Calculated properties

Formula; Case; Method; Remark; Isotropic ⁸⁷Sr hyperfine coupling a [MHz]; Axial ⁸⁷Sr hyperfine coupling b (A∥ = a + 2b) [MHz]
tetragonal SrTiO3; copper replacing titanium (Cu_Ti), charge -1, spin 1, about C1 symmetry, nucleus: Sr with 12 O at 2.67 to 2.87 Å, 3.34 Å from the atom with the most spin, mean of 6 alike; PBEsol on HSE06 geometries; "some of the distortion may be the host's own; the isotropic part lacks core polarization"; 0.53; -0.04